According to r²SCAN+rVV10, RbLiMg2Cl6 in C2/c has an energy above hull of 110 meV/atom, a cohesive energy of 3.53 eV/atom and a density of 2.08 g/cm³.